Calculated properties

| crystal | space group | system | theory | remark | isotropic ¹¹⁹Sn hyperfine coupling a [MHz] | axial ¹¹⁹Sn hyperfine coupling b (A∥ = a + 2b) [MHz] |
|---|---|---|---|---|---|---|
| rutile SnO2 | P42/mnm, no. 136 | substitutional rhodium impurity at the tin site (Rh_Sn), charge 0, spin 1/2, about D2h symmetry, nucleus: Sn with 6 O at 2.06 to 2.07 Å, 5.87 Å from the atom with the most spin, mean of 4 alike | PBEsol on HSE06 geometries | the isotropic part lacks core polarization | 4.99 | -0.05 |